r2SCAN+rVV10 predicts that K₃LiPa₃S₈ (space group R3̄m, No. 166) has a volume per atom of 27.5 A^3/atom.

r2SCAN+U gives Li₂AgPuBr₈ (space group P1̄, No. 2) an average Bader volume of Li of 4.1 Å³, an average Bader volume of Ag of 19.1 Å³, an average Bader volume of Pu of 19.2 Å³ and an average Bader volume of Br of 39.2 Å³.

DFT (r2SCAN) predicts that CaScNi₂Ge₂ (space group P3̄m1, No. 164) has an average QTAIM charge of Ca of 1.42 e, an average QTAIM charge of Sc of 1.54 e, an average QTAIM charge of Ni of -0.63 e and an average QTAIM charge of Ge of -0.85 e.

r2SCAN+rVV10 gives Y₈RhGe₃Te₄ (space group R3̄m, No. 166) a σ_abs/V for a small spherical nanoparticle in water at λ = 400–700 nm of 14 μm²/μm³ and a σ_abs/V for a small spherical nanoparticle in water at λ = 700–1350 nm of 5.1 μm²/μm³.